Simulation summary

non-crystalline In-Zn oxide of metal composition In:Zn = 5:1, In atom (bonded to 6 O; 2.96 Å from the defect) at an O vacancy holding two H (charge +2; as one H on metal and a hydroxyl; the missing O was bonded to 3 In; nearest metals In at 1.9 Å, In at 2.2 Å, In at 2.7 Å, In at 3.1 Å and In at 3.3 Å); LAK on r2SCAN geometries (remark: such values missed their lab check, which had only other elements; a learned potential made the glass); C_Q(¹¹⁵In): 191 MHz
non-crystalline In-Zn oxide of metal composition In:Zn = 2:1, In atom (bonded to 5 O; 3.90 Å from the defect) at interstitial H (charge +1; as a hydroxyl; nearest metals Zn at 2.3 Å, In at 2.6 Å, In at 2.7 Å, In at 2.8 Å and In at 3.0 Å); LAK on r2SCAN geometries (remark: such values missed their lab check, which had only other elements; a learned potential made the glass); C_Q(¹¹⁵In): 201 MHz